First-principles data

[r2SCAN] neutral OV defect in 3C-SiC strained by (+1.8%, +1.8%, 0%): zero-phonon line = 1.284 eV, HR parameter S = 1.78, radiative lifetime τ_rad = 28.2 ns